First-principles data

Task: estimate the HSE06 on r2SCAN geometries result for a Ga atom (neighbours O at 1.80, 1.82, 1.85 and 1.90 Å; nearest metal Ga at 3.00 Å; 3.07 Å from the defect) at interstitial H (charge 0; as unbonded H; nearest metals Ga at 2.2 Å, Ga at 2.9 Å, Ga at 3.0 Å, Ga at 3.1 Å and Ga at 3.1 Å) in In-Ga-O in the amorphous phase (In:Ga at. ratio 1:5) (remark: a learned potential made the glass; this form is never the stable one in HSE06).
Answer: net s spin on the atom (in its PAW sphere) -0.001 electrons, net p spin on the atom (in its PAW sphere) -0.001 electrons and net d spin on the atom (in its PAW sphere) 0.000 electrons

Q: What does HSE06 on r2SCAN geometries give for an O atom (neighbours Ga at 1.88 Å (which has 5 O), Ga at 1.89 Å (3 O), Ga at 1.95 Å (6 O); 3.36 Å from the defect) at an O vacancy (charge +1; the missing O was bonded to 2 Ga; nearest metals Ga at 1.9 Å, Ga at 2.9 Å, Ga at 3.1 Å, Ga at 3.4 Å and Ga at 3.5 Å) in amorphous Ga2O3 (remark: a learned potential made the glass; this form is never the stable one in HSE06)?
A: The net s spin on the atom (in its PAW sphere) is 0.006 electrons and the net p spin on the atom (in its PAW sphere) is 0.067 electrons.